First-principles data

CH3CH2CH adsorbed on Ru(0001) by rev-vdW-DF2 (remark: this method missed its lab check) → formation energy (against CH4(g) and H2(g)) 1.43 eV
chlorine interstitial (Cl_i) in amorphous In-Zn oxide with In:Zn = 1:1, site where the -1 charge state is a chloride anion, Cl coordinated to three Zn atoms at 2.33, 2.61 and 2.72 Å, E_F at the conduction band edge, with respect to 1/2 Cl₂ by HISS (remark: a learned potential made the glass; not checked against measurements; one site in one model) → formation energy (charge -1) -0.87 eV